Simulation summary

Crystal & Space group & System & Method & Remark & Result \\
\hline
MgCO$_2$NH & I4/m & - & a learned potential, on a structure that the potential relaxed and DFT didn't & - & volume after relaxation with a machine-learning interatomic potential instead of DFT 15.51 A^3/atom; formation energy from a machine-learning potential on its own relaxed structure without DFT relaxation -1.425 eV/atom; machine-learned force field energy above the hull of competing phases (MLFF-optimised geometry, not optimised by DFT) 150 meV atom⁻¹ \\
V$_3$Ti$_2$N$_5$ (010) surface & C2/m & - & r2SCAN & - & work function Φ 3.10 eV \\
ScMoB$_2$O$_6$ & C2/c & - & BEEF-vdW & - & magnetic moment per atom 0.00 Bohr magnetons per atom \\
In$_2$RhCo$_3$Ti$_2$ & P4$_2$/mcm & - & r²SCAN+DMFT at 600 K with a fixed double counting, paramagnetic & - & DMFT gap in the paramagnetic phase 0.0 eV; highest DMFT-calculated instantaneous local moment along the quantization axis 1.55 μB; maximum single-axis long-lived local moment of the paramagnetic phase from DMFT 0.51 μB \\
InNiGe & F$\bar{4}$3m & - & r2SCAN & - & mass density 7.84 g/cc; energy above the convex hull of competing phases 54 meV atom⁻¹; E$_{coh}$ 3.78 eV/atom; D(E$_F$) 0.35 per eV per atom \\
GaFeZn$_6$O$_9$ & P6$_3$/mmc & - & r²SCAN+U & - & bulk modulus B 164 GPa \\
TcFe$_2$MnO$_6$ (10$\bar{1}$4) surface & R3 & - & r²SCAN+U & may be polar & E$_{surf}$ 1.28 J/m2 \\
AlZnIr$_4$Fe$_2$ (112) surface & P4/mmm & - & r2SCAN & - & work function Φ 5.00 eV \\
TcAs$_3$ & Pnma & - & HSE06 & - & magnetic moment per atom 0.00 Bohr magnetons per atom \\
Fe$_2$AgNaS$_4$ & P2$_1$ & - & HSE06 & - & calculated band gap E$_g$ 2.17 eV \\
orthorhombic K$_2$ZnTe$_2$ & Ibam & - & r²SCAN+rVV10 & - & mass density 3.81 g/cc; energy above the convex hull of competing phases -51 meV atom⁻¹; E$_{coh}$ 2.74 eV/atom \\
VTiB$_4$ & P6/mmm & plane: (0 0 1), along: 1 0 0 & r2SCAN & - & ideal strength τ$_{max}$ for (001)[100] shear 42.4 GPa; shear strain at maximum shear stress 30 % \\
Ru$_4$CrSc$_3$Hg$_6$Ba$_2$O$_{24}$ & R$\bar{3}$ & - & r²SCAN+rVV10, by a search for non-collinear orders & - & net moment μ$_{net}$ with unconstrained spin directions 0.70 μB per formula unit \\
Al$_4$RhFe$_3$ (112) surface & I4/mmm & - & r2SCAN & - & E$_{surf}$ 2.09 J/m2 \\
LiSbSe$_2$ (010) surface & Cm & - & r2SCAN & - & E$_{surf}$ 0.18 J/m2 \\
Cr$_2$LiN$_3$ & Imm2 & - & PBEsol & - & bulk modulus B 126 GPa \\
GaCuGeP$_3$ & P222$_1$ & - & r²SCAN+rVV10 & - & volume per atom 18.9 A^3/atom \\
ZnLaSiSb & Pmmn & - & r²SCAN+rVV10 & - & volume per atom 23.7 A^3/atom \\
Mo$_7$B$_2$ & Cmmm & - & r2SCAN & - & volume per atom 13.3 A^3/atom \\
LaSi$_3$As$_5$ & Cmcm & - & r²SCAN+rVV10 & - & magnetic moment per atom 0.00 Bohr magnetons per atom \\
Hg$_5$Ge$_8$Bi$_7$ & P2$_1$/m & treated as non-magnetic & r²SCAN+rVV10 & - & ΔH$_f$ 0.04 eV/atom \\
AuNi$_2$ & P$\bar{3}$ & - & r2SCAN & - & mass density 13.25 g/cc; energy above the convex hull of competing phases 89 meV atom⁻¹; E$_{coh}$ 4.15 eV/atom; D(E$_F$) 0.68 per eV per atom \\
Sc$_4$O$_5$ (100) surface & I4/m & - & r2SCAN & - & E$_{surf}$ 1.35 J/m2 \\
TiY$_2$N$_2$ & Cmm2 & - & r2SCAN & - & volume per atom 15.6 A^3/atom \\